gaseous LaCl2(NEt2)⁺ (doublet, cation of: dichloro(diethylamido)lanthanum) was studied in ωB97X-D3(BJ), where its Hirshfeld charge on La equals 0.96 e, its Hirshfeld atomic charge of each Cl equals -0.26 e, its NEt2 ligand charge (Hirshfeld) equals 0.56 e, its Hirshfeld spin on La equals 0.03, its Hirshfeld atomic spin population of each Cl equals 0.01 and its Hirshfeld spin population of the diethylamido group equals 0.96.
gaseous La(allyl)3 (name: tris(allyl)lanthanum) was studied in ωB97X-D3(BJ), where its Hirshfeld charge on La equals 0.65 e and its Hirshfeld charge on each allyl ligand equals -0.21 e.